r2SCAN run on cubic ZrTa3C4 (space group No. 221) (remark: doubtful: it includes the strain energy of another functional's geometry) finished: energy relative to the composition-weighted average of ZrC and TaC in their Fm-3m forms = -4.562 meV/atom